When CNH adspecies on the Si termination of NiSi₂(111) is calculated with RPBE//rev-vdW-DF2 (remark: the same calculation in rev-vdW-DF2 missed its lab check), the reaction energy to form it from the gases CH₄, NH₃ and H₂ is 3.21 eV.
We ran B3LYP-D4/C-PCM on the second transition state in the aqueous cleavage of the Ge-N bond of Ge(OH)3-NHGe(OH)3 (a cluster model of the oxidised surface of a nitride of Ge) by HF with H3O⁺ (3 further explicit waters, etchant at 1 mol/L, its parts already together, associative path; at this point: Ge-N breaks) and found that its distance between the central Ge and the leaving N is 3.037 Å and its absolute value of the imaginary frequency is 82 cm-1.
We ran r²SCAN ΔSCF on an O atom (neighbours In at 2.07 Å (which has 4 O), In at 2.13 Å (4 O), In at 2.26 Å (5 O), In at 2.29 Å (5 O); 3.95 Å from the defect) at an O vacancy (charge +2; the missing O was bonded to 4 In; nearest metals In at 2.2 Å, In at 2.3 Å, In at 2.3 Å, In at 2.7 Å and In at 3.6 Å) in amorphous In2O3 (remark: not checked against measurements; a learned potential made the glass; includes a lasting rearrangement of the glass; without the cell's charged background, about 0.2 eV higher per unit of positive charge) and found that its O 1s core-level shift (CLS) from the mean O binding energy in the pristine film is 1.05 eV.
When gaseous SiH3O⁻ (singlet, anion of: siloxy radical) is calculated with ωB97X-D3(BJ), the SiH₃ group charge (Hirshfeld) is -0.34 e and the Hirshfeld charge of the oxygen atom is -0.66 e.
When the gas-phase dissociative ionization e⁻ + AlMe(SH) → Al(SH)⁺ + CH3 + 2 e⁻ is calculated with PBE0-D3(BJ)//ωB97X-D3(BJ) (remark: not checked against measurements), the minimum energy thermochemically required for the reaction at 0 K is 10.26 eV.
When the reaction BuCCH → C6H9* + H* (by C-H scission, opening one of the surface's Si-N bonds; BuCCH = 1-hexyne) on amorphous Si₃N₄ surface with 4.3 NH₂ nm⁻² and 4.3 NH nm⁻² (supercell area 1.16 nm², p_gas = 10 Pa) is calculated with transition-state theory on r²SCAN+rVV10 (remark: this method missed its lab check on sticking probabilities; its edge-sharing tetrahedra may be unusually reactive; one patch of a glass that a learned potential made; the product can fall back, so it assumes a further step that takes 1 s; the slab has a lower form), the log10 of the site-normalized net reaction rate in s⁻¹ at 150 °C, with competing channels neglected is -11.9, the log10 of the site-normalized net reaction rate in s⁻¹ at 250 °C, with competing channels neglected is -9.9, the log10 of the site-normalized net reaction rate in s⁻¹ at 350 °C, with competing channels neglected is -10.0 and the log10 of the site-normalized net reaction rate in s⁻¹ at 450 °C, with competing channels neglected is -10.4.
We ran RPBE on rescaled rev-vdW-DF2 geometries on substitutional As at the Ti site 4.2 Å below the Al-terminated γ-TiAl(110) surface (orientation given in four-atom-cell notation) (remark: the same calculation in rev-vdW-DF2 missed its lab check on pure metals) and found that its substitution energy of As for Ti (As referenced to gas-phase AsH₃ minus 3/2 H₂, Ti to solid Ti) is -0.22 eV.
We ran r²SCAN-D4//ωB97X-D3(BJ) on the gas-phase dissociative ionization e⁻ + AlBr3(NCMe) → AlBr3⁺ + MeCN + 2 e⁻ (NCMe: acetonitrile) (remark: not checked against measurements) and found that its minimum energy thermochemically required for the reaction at 0 K is 11.46 eV.
We ran r²SCAN-D4//ωB97X-D3(BJ) on the gas-phase dissociative electron attachment e⁻ + Co(CO)(NO)(NCMe) → Co(CO)(NO)⁻ + MeCN (NCMe: acetonitrile) (remark: not checked against measurements) and found that its minimum energy thermochemically required for the reaction at 0 K is -0.14 eV.
We ran DFT (LDA) on polar orthorhombic (Pca21) Hf0.5Zr0.5O2 with Ce on 6.25% of the cation sites ((001) film at 0% biaxial strain, one quasi-random Hf15Zr15Ce2O64 cell, uniform polarization reversal through the tetragonal structure) (remark: the same calculation in r2SCAN+rVV10 missed its lab check; real films switch at far lower fields) and found that its ideal coercive field from the steepest point of the switching energy profile, forward is 11.5 MV/cm and its intrinsic Ec from the steepest slope of the path (backward) is 11.0 MV/cm.
We ran r²SCAN+rVV10 on r²SCAN geometries on the recoil ejection of Cl from the surface of Si0.5Ge0.5(100)-(2×1), with one Cl on each dimer atom (kick 50° from the outward normal at a random open azimuth to the Cl atom, which has 1 Cl-Ge bond to the surface and is outermost, 1.22 nm² cell at 0 K) (remark: not checked against measurements) and found that its rigid dissociation energy for loss of neutral Cl (no atoms relaxed) is 3.67 eV.
When Al substituting for Ta in amorphous Ir₄₅Ta₅₅ (arithmetic mean over sites) is calculated with PBEsol on r²SCAN geometries (remark: not checked against measurements; a learned potential made the glass; only 2 sites gave a value), the E_sub (vs. bulk Al and bulk Ta) is -0.50 eV.